compound	system	theory	remark	quadrupole coupling C_Q of ¹¹⁵In [MHz]	field-gradient asymmetry η
a-InGaZnO4 (cooling rate 270 K/ps)	In atom (bonded to 6 O at 2.08 to 2.40 Å), defect-free, quenched sample 6	DFT (r2SCAN)	such values missed their lab check, which had only other elements; a learned potential made the glass; the sign means little, as η is near 1	188	0.95